r²SCAN gives Ga$_{2}$Pd$_{2}$TiMg (P$\bar{3}$m1, no. 164) a ⟨q$_{Bader}$⟩(Mg) of 1.60 e, a ⟨q$_{Bader}$⟩(Ti) of 1.35 e, a ⟨q$_{Bader}$⟩(Pd) of -1.32 e and a ⟨q$_{Bader}$⟩(Ga) of -0.16 e. r²SCAN predicts that RaCl$_{2}$·2H$_{2}$O (P2$_{1}$/c, no. 14) has a formation energy per atom of -1.67 eV/atom. Measurements on RaCl2(H2O)2 (phase not stated) find a formation enthalpy of -1464 kJ/mol (298 K).